DFT results

We ran r2SCAN meta-GGA on an In atom (bonded to 5 O at 2.06 to 2.23 Å) in a-InGaZnO4 (low density, 4.75 g/cc) (no defects, quench #2) (remark: such values missed their lab check, which had only other elements; a learned potential made the glass) and found that its quadrupole coupling C_Q of ¹¹⁵In is -163 MHz and its field-gradient asymmetry η is 0.75.

We ran transition-state theory on HSE06-D3(BJ)//r2SCAN+rVV10 on the ligand transfer F* + SiCl4 → Cl* + SiFCl3, which hands Cl to a top In atom (originally bonded to 6 F) on (01-12) InF3 surface (lateral cell area of 1.17 nm²) (remark: r2SCAN+rVV10 missed its lab check on barriers) and found that its log10 of the rate of crossing the barrier in s⁻¹ (from the gas at 1 Torr, per free site, 150 °C) is 1.6, its log10 of the rate of crossing the barrier in s⁻¹ (from the gas at 1 Torr, per free site, 250 °C) is 1.6, its log10 of the rate of crossing the barrier in s⁻¹ (from the gas at 1 Torr, per free site, 350 °C) is 1.6, its log10 of the rate constant of crossing the barrier in s⁻¹ (from the adsorbed state, 150 °C) is 7.7, its log10 of the rate constant of crossing the barrier in s⁻¹ (from the adsorbed state, 250 °C) is 8.6 and its log10 of the rate constant of crossing the barrier in s⁻¹ (from the adsorbed state, 350 °C) is 9.2.

When a carbon interstitial defect (C_i) in rutile SnO2 in P4_2/mnm, #136 (optimal growth conditions for doping, C at 0 eV on a chemical-potential scale where the pure element is 0) is calculated with r2SCAN with HSE06 band edges (remark: a lower state may be missing; an unsure finite-size correction; not checked against measurements), the formation energy with Fermi level at valence band top (charge +4) is -4.80 eV and the formation energy with Fermi level in mid gap is 0.90 eV.

We ran LAK + defect scattering theory on a chlorine substitutional on lutetium (Cl_Lu) in Al3Lu in Pm-3m, #221 (remark: not checked against measurements) and found that its residual resistivity in the dilute limit is 11.0 μΩ cm per at.%.

We ran PBE0-D3(BJ) on r2SCAN+rVV10 geometries on the reaction Si-N + HF → Si-F + H-N of one molecule with one Si-N bond in non-crystalline Si2N2O (for one 1.73 Å bond between the attacked Si (bound to 3 O, 1 N) and the leaving N (bound to 3 Si, at 116° and 123° to the bond), selected for a low-energy transition state) (remark: not checked against measurements; a learned potential made the glass) and found that its energy of the molecule beside the bond before it reacts (relative to the free gas and the empty glass) is -0.17 eV.

When adsorbed CO2 on Ru(0001) with preadsorbed O at 11.8 atoms/nm² (simulation cell of 1.02 nm² in the surface plane) is calculated with rev-vdW-DF2, the net Bader charge on the adsorbate is -0.01 e, the work function change on adsorption is -0.04 eV and the highest harmonic wavenumber of the adsorbate is 2338 cm-1.

We ran optB88-vdW//r2SCAN+rVV10 on Mo(CO)6 adsorbed on hydroxylated m-ZrO2(-111), bridging OH coverage 4.5 nm⁻² (lateral cell area: 1.33 nm²) (remark: not checked against measurements) and found that its molecular adsorption energy (negative if bound) is -0.73 eV.

When the reaction ScBr* → Sc* + Br* on Al/Sc-terminated Al3Sc(111) precovered with 13.8 Al per nm² (1.16 nm² cell) is calculated with harmonic transition-state theory on optB88-vdW//rev-vdW-DF2 (remark: the same calculation in rev-vdW-DF2 missed its lab check on clean surfaces' barriers), the log10 of the forward rate constant in s⁻¹ (200 °C) is -0.9, the log10 of the forward rate constant in s⁻¹ (300 °C) is 1.4, the log10 of the forward rate constant in s⁻¹ (400 °C) is 3.0 and the log10 of the backward rate constant in s⁻¹ (300 °C, per site at unit coverages) is 11.4.

We ran PBE0-D3(BJ) on the gas-phase reaction TaCl2 → TaCl + Cl (remark: a ground state's spin is unsure) and found that its Ta-Cl distance to the leaving ligand in the reactant is 2.280 Å, its total Wiberg-Mayer bond order to the leaving ligand is 1.00, its relaxed force constant of the bond that breaks is 260 N/m, its Bader charge on the leaving ligand in the reactant is -0.64 e and its electronic dissociation energy to unrelaxed fragments is 552 kJ/mol.

We ran transition-state theory on r2SCAN+rVV10 on the reaction Mo(C6H6)2 → C12H11Mo* + H* (by C-H scission) on bare C54-phase TiSi2(001) (10 Pa gas pressure, 1.57 nm² cell) (remark: this method missed its lab check on sticking probabilities; a lower, reacted state exists; the saddle may be that of another motion; the slab has a lower form) and found that its Arrhenius activation energy of the reaction from the adsorbed state (250 °C) is 1.52 eV, its log10 of the prefactor of the reaction from the adsorbed state in s⁻¹ (250 °C) is 12.9, its log10 of the rate constant of the reaction from the adsorbed state in s⁻¹ (250 °C) is -1.8 and its log10 of the reverse rate constant in s⁻¹ (250 °C) is -19.8.

When the reaction OH* + OctSH → C8H17S* + H2O (OctSH = 1-octanethiol) on methylated amorphous SiO2 (a model of SiOCH), with 2.8 Si-CH3 and 1.4 OH per nm² (2.90 nm² cell) is calculated with ωB97M-V//r2SCAN+rVV10 (remark: r2SCAN+rVV10 missed its lab check on barriers; one patch of a glass that a learned potential made; the slab may have a lower form), the activation barrier (from the adsorbed state) is 1.67 eV and the transition-state energy (relative to the separated reactants) is 0.75 eV.

We ran r2SCAN on HSE06 geometries on a carbon substitutional on lanthanum (C_La) in hexagonal La2O3 in P-3m1, #164 (charge +3, spin 1, about C1 symmetry, nucleus: O with 4 La at 2.34 to 2.43 Å, 6.4 Å from the atom with the most spin) (remark: a lower, rearranged state exists; not fully relaxed; in a test radical the isotropic part was over 25% off the all-electron value) and found that its isotropic ¹⁷O hyperfine coupling a is -3.68 MHz and its axial ¹⁷O hyperfine coupling b (A∥ = a + 2b) is -3.88 MHz.

We ran rev-vdW-DF2//r2SCAN+rVV10 on the etch reaction HfF4(s) + 2 HCOOH(g) → HfF2(HCOO)2(g) + 2 HF(g) of bulk HfF4 in C2/c (remark: only r2SCAN+rVV10 has a lab check's verdict) and found that its overall reaction energy per atom removed is 2.42 eV.

When the gas-phase reaction Hf(CH3)2Cp2 + SiF(OH)(OSiH3)2 → Hf(OSiF(OSiH3)2)(CH3)2Cp + CpH (second reactant: a molecular model of a silanol beside a fluoride; surface modeled: silica) is calculated with r2SCAN-D4//ωB97X-D3(BJ) (remark: not checked against measurements), the reaction enthalpy at 298 K is -20.1 kJ/mol.

We ran LAK + Boltzmann transport with a constant relaxation time on Y5Ru2 in C2/c, #15 (r²SCAN geometry, b < c < a setting) (remark: the same calculation in r2SCAN missed its lab check on Hall coefficients for a constant mean free path) and found that its ordinary weak-field Hall coefficient at 295 K (negative if electron-like) (averaged over directions) is -11.2 ×10⁻¹⁰ m³/C.

When the intermediate in the aqueous cleavage of the Ge-Ge bond of Ge(GeH3)(OH)2-GeH3 (a cluster model of germanium) by water (helped by H3PO4) (3 further explicit waters, etchant at 1 mol/L, direct path with no adduct; at this point: with the bond broken and a new group on the center) is calculated with ωB97M-V/SMD//B3LYP-D4, the intrinsic atomic orbital charge on the central Ge is 1.33 e and the intrinsic atomic orbital charge on the leaving Ge is -0.36 e.